DFT results

formula	system	method	remark	log10 of the equilibrium fractional coverage by the intact molecule, ignoring reactions (250 °C)
hydroxylated monoclinic HfO2(-111), with 2.3 terminal OH and 2.3 bridging OH per nm²	tetrakis(dimethylamido)hafnium adsorbed on a full inhibitor layer of (dimethylamino)trimethylsilane (bound by SiMe3(NMe2) + H* → SiC3H9* + C2H7N; 3.1 per nm²), less one molecule per cell,, 1.31 nm² cell, gas at 10 Pa	transition-state theory on optB88-vdW//r2SCAN+rVV10	not checked against measurements; the reference layer relaxed to a lower form; with estimated vibrations	-6.9